DFT results

| formula | space group | theory | result |
|---|---|---|---|
| NaPt2Ga2 | #127 | DFT (r2SCAN) | Fermi-level density of states g(E_F) in the presence of SOC 0.26 per eV per atom |
| potassium cyanide (KCN) | #160 | DFT (r2SCAN) | electron effective mass m_n* (density of states) 1.7 m₀; conduction band effective density of states N_c at 300 K 5.8e+19 per cm³; energy offset of the second conduction band from the first 0.00 eV; effective mass of a hole (m*_h) 3.3 m₀; hole DOS effective mass 5.3 m₀; N_V (300 K) 3.1e+20 per cm³ |
| ReB2-type ruthenium diboride | - | DFT (r2SCAN) | Ru-site V_zz -4.53 ×10²¹ V/m²; (V_xx − V_yy)/V_zz at the Ru site 0.00; magnitude of the Ru quadrupole coupling constant 50.4 MHz; highest-frequency Ru NQR line 15.1 MHz; B-site V_zz -0.51 ×10²¹ V/m²; (V_xx − V_yy)/V_zz at the B site 0.00 |
| Ti4VN4 | #87 | DFT (r2SCAN) | resistivity × MFP, worst axis 16.0 ×10⁻¹⁶ Ω m²; degree of spin polarization of the current -18 % |